Calculated properties

crystal; method; activation barrier from the adsorbed reactant [eV]
the reaction CCHCHCHC* → CHCHCHC* + C* on Mo/Si-terminated tetragonal MoSi2(110); RPBE//rev-vdW-DF2; 1.13